At the r2SCAN+U level, CuHgO2 [C2/m] shows a largest atomic moment of 0.65 μB, a magnetisation of 0.00 T and a lead of parallel spins over the best other order of -22 meV per magnetic atom.
At the r2SCAN level, CrGe4 [Pmma] shows a largest atomic moment of 2.87 μB, a magnetisation of 0.00 T and a size of the spin polarisation at Fermi level of 0.00 %.
According to r2SCAN+U, MnO2Sr [P3m1] has a largest atomic moment of 3.89 μB, a magnetisation of 0.00 T and a lead of parallel spins over the best other order of -43 meV per magnetic atom.
According to r2SCAN, Fe2N2Ti3 [I4/mmm] has a largest atomic moment of 1.63 μB, a magnetisation of 0.00 T and a size of the spin polarisation at Fermi level of 0.00 %.
At the r2SCAN level, CCrMoTa [P6_3mc] shows a largest atomic moment of 3.34 μB, a magnetisation of 0.00 T, a size of the spin polarisation at Fermi level of 0.00 % and a lead of parallel spins over the best other order of -122 meV per magnetic atom.
According to r2SCAN, Co3O7Pt2 [P-3c1] has a largest atomic moment of 0.48 μB, a magnetisation of 0.27 T, a size of the spin polarisation at Fermi level of 82 % and a lead of parallel spins over the best other order of 4 meV per magnetic atom.
At the r2SCAN level, CoSi2Ta [Cmcm] (remark: the magnetic order is undecided) shows a largest atomic moment of 0.44 μB, a magnetisation of 0.04 T, a size of the spin polarisation at Fermi level of 26 % and a lead of parallel spins over the best other order of 2 meV per magnetic atom.
At the r2SCAN+rVV10 level, CoCuMgNiSe4 [P2_1/m] (remark: the magnetic order is undecided) shows a largest atomic moment of 2.28 μB, a magnetisation of 0.18 T and a size of the spin polarisation at Fermi level of 30 %.
According to PBEsol, TiCo6Ga [Fm-3m] has a largest atomic moment of 1.18 μB, a magnetisation of 0.84 T, a size of the spin polarisation at Fermi level of 80 % and a lead of parallel spins over the best other order of 24 meV per magnetic atom.
At the r2SCAN+U level, lithium chromium oxide [R-3m] shows a largest atomic moment of 2.40 μB, a magnetisation of 0.00 T and a lead of parallel spins over the best other order of -62.8 meV per magnetic atom.
According to r2SCAN, Cu2O4Sr3 [Cmcm] has a largest atomic moment of 0.47 μB and a lead of parallel spins over the best other order of -71 meV per magnetic atom.
At the r2SCAN+rVV10 level, NiTe2Ti [P-3m1] shows a largest atomic moment of 0.64 μB, a magnetisation of 0.00 T and a size of the spin polarisation at Fermi level of 38 %.
According to r2SCAN, Na2Ba12Ni7O27 [P321] (remark: the magnetic order is undecided) has a largest atomic moment of 1.87 μB, a magnetisation of 0.07 T, a size of the spin polarisation at Fermi level of 91 % and a lead of parallel spins over the best other order of 3 meV per magnetic atom.
According to r2SCAN+U, AlMnO5Zr [P2_1/c] has a largest atomic moment of 3.24 μB, a magnetisation of 0.00 T and a lead of parallel spins over the best other order of -18 meV per magnetic atom.
At the r2SCAN level, Co2Hf2N5Nb [C2/m] shows a largest atomic moment of 2.17 μB, a magnetisation of 0.00 T and a lead of parallel spins over the best other order of -110 meV per magnetic atom.
At the r2SCAN level, InTi2S4 [Fd-3m] shows a largest atomic moment of 0.99 μB, a magnetisation of 0.00 T, a size of the spin polarisation at Fermi level of 0.00 % and a lead of parallel spins over the best other order of -13 meV per magnetic atom.